Calculations on TaAl (space group P4/mmm, tetragonal) with DFT (PBEsol) yield a lowest zone-center optical phonon frequency (negative if imaginary) of 218.0 cm^-1.
With PET-OMAD-S (machine-learned potential), we obtain for CdZn4S5 (space group R3m, rhombohedral) a lowest zone-center optical phonon frequency (negative if imaginary) of 37.65 cm^-1.